Calculated properties

NbSe2, As_Se in a sheet, doped with 5.56% arsenic; PBEsol (remark: doubtful: the cells may differ in a second way, such as a distortion that only some of them made, so their differences needn't come from the stated change); out-of-plane distance between the outermost atoms: 3.441 Å; average of the 3 shortest interatomic distances from the doping site: 2.559 Å; per-atom area change ΔA/A0: -0.270 %